Simulation summary

SiGe [P63/mmc]
functional: r2SCAN
remark: doubtful: it includes the strain energy of another functional's geometry
ΔE relative to Cc: 449.1 meV per atom

Hg-Al compound HgAl5 [P-6m2, no. 187]
functional: r2SCAN
average DOS within approximately ±0.2 eV of the Fermi level: 0.388 states/eV per atom

Co2Ag3Cu11 [P3m1], -2.4% uniaxial strain along [0001]
functional: LDA
cell volume per atom: 11.8 Å^3/atom

Br1 Cl2 K3 [P3m1, no. 156]
functional: PBE
configurational energy relative to the ordered P-6m2 structure containing 38% unlike pairs: -1.579 meV per atom